With r2SCAN+rVV10, we obtain for ScGaBr₄ (#12) a formation energy of -1.42 eV per atom.
With r²SCAN, we obtain for Sc₄Rh₅Ga (#123) a volume of 15.9 Å³ per atom.